Computed values

Mo4V7Nb in P-1, no. 2 | DFT (r2SCAN) | electrons per atom (filled shells, Nb 4d) 4.4 | band centre from the Fermi level (filled shells, Nb 4d) -1.99 eV | electrons per atom (filled shells, V 3d) 3.9 | band centre from the Fermi level (filled shells, V 3d) -1.42 eV | electrons per atom (filled shells, Mo 4d) 5.4 | band centre from the Fermi level (filled shells, Mo 4d) -2.31 eV